Calculated properties

TiIrPt (space group P6₃/mmc) by DFT-r2SCAN => DOS near EF (about ±0.2 eV) 0.588 states/eV per atom
Pt₂AgIrCu₄Al₁₂ (space group Cm) by DFT-PBEsol => crystallographic density Dx 6.859 g/cm3, avg. NN distance rNN 2.487 Å, lattice parameter a 21.55 Å, b lattice parameter 4.175 Å, unit-cell parameter c 7.242 Å, cell angle beta (conventional cell) 109.5 deg
Ca₂TiIr₃ (space group P6₃/mmc), neutral Ca_Ir, 36-atom cell, from the pure elements by optB88-vdW (remark: doubtful: it includes the strain energy of another functional's geometry) => formation energy 2.8 eV
MgZn5B2N6 (space group I4/mmm) by DFT-r2SCAN => crystallographic density Dx 5.219 g/cm3, avg. NN distance rNN 1.731 Å, lattice parameter a 4.313 Å, unit-cell parameter c 15.63 Å, average bond length from Mg to its 4 closest atoms 2.156 Å, average bond length from Zn to its 4 closest atoms 2.163 Å
Hf₂TaSn₂Se₁₀ (space group C2/m), neutral V_Se (next to 2 Hf and 1 Sn), 45-atom cell by r²SCAN+D3(BJ) => average outward relaxation of the first-neighbor shell around the defect 0.311 Å, maximum host-atom displacement 0.446 Å
LaRhGe(001) surface (space group C2/m), 5.2 Å film by DFT-r2SCAN => DOS near EF (about ±0.2 eV) 0.764 states/eV per atom
HfZr₂N (space group C2/m) by DFT-PBEsol => atomic volume 18 Å^3/atom
HfZrNb2Si2 (space group I4mm), (100) surface, 7.6 Å film by DFT-HSE06 => DOS near EF (about ±0.2 eV) 0.848 states/eV per atom
Sc₂AgGa (space group P4/mmm), neutral Ag_Ga, 32-atom cell, from the pure elements by DFT-PBEsol => formation energy 0.8 eV
Co3Pd (space group I4/mmm) by DFT-r2SCAN => DOS near EF (about ±0.2 eV) 0.679 states/eV per atom, mean Fermi velocity ⟨vF⟩ 4.227 10⁵ m/s, electron spin polarization in an energy window around EF -62.74 %, maximum atom-resolved spin moment 2.084 Bohr magnetons
Y₅RuIn₄ (space group P4/mmm), neutral V_Ru, 40-atom cell by DFT-PBEsol => DOS near EF (about ±0.4 eV) 0.654 states/eV per atom
Sn₃GeSi₂ (space group Cm), In_Sn (site 2 of 6), 1 in 18 by PET-MAD-S 1.6 (machine-learned potential) => ΔE_sub 0.1 eV
Nb₆WRh(100) surface (space group I4/mmm), 11.4 Å film by DFT-PBEsol => surface energy γ 2.6 J m-2
Ru₅Pt₃ (space group Cmm2), neutral Pt_Ru (next to 6 Pt and 6 Ru), 32-atom cell, Ru-rich by TM (remark: doubtful: it includes the strain energy of another functional's geometry) => formation energy 0.1 eV
SrCa₂Zn₃(101) surface (space group P4/mmm), 10.5 Å film by r²SCAN+rVV10 => electron work function 3.0 eV
Ba₂Mg₄In₃Ga (space group C222), Au_In (4-fold site), 1 in 9 by DFT-HSE06 => ΔE_sub -0.7 eV
TiV₃(001) surface (space group Cmcm), 6.3 Å film by DFT-PBEsol => surface energy γ 2.4 J m-2
In2Ga2Al3N7 (space group R3m), Ge substituting for Ga (site 1 of 2), 1 in 6 by DFT-r2SCAN => lattice parameter a 3.236 Å, unit-cell parameter c 56.40 Å, average distance from the dopant site to its 4 nearest neighbors 1.904 Å, lattice volume change on a per-atom basis 0.605 %
BaAl₂Te₄(100) surface (space group P4/nbm), 4.2 Å film by GW (G0W0 from PBEsol) => calculated lowest direct bandgap 4.236 eV
PbClBr (space group Pnma) by PET-OMAD-S (machine-learned potential) => atomic volume 27 Å^3/atom
SrPtWO6 (space group P312) by DFT-PBEsol => elastic constant C13 68.84 GPa, elastic constant C33 100.4 GPa, elastic constant C44 38.82 GPa, Poisson's ratio from the Hill-averaged bulk and shear moduli 0.329, longitudinal sound velocity vl (polycrystalline) 4.526 km/s, shear sound speed (polycrystalline) 2.284 km/s
Rh₂Pd₃, film, in (0001) orientation,, about 11 Å thick ({111} on the underlying cubic axes) by DFT-PBEsol => calculated band gap 0.0 eV
Hf₂ZrC₃(110) surface (space group I4/mmm), 4.6 Å film by DFT-r2SCAN (remark: doubtful) => electron work function 3.0 eV
YAu2Ga2 (space group P4/nmm), (100) surface, 6.4 Å film by DFT-r2SCAN => electron work function 4.3 eV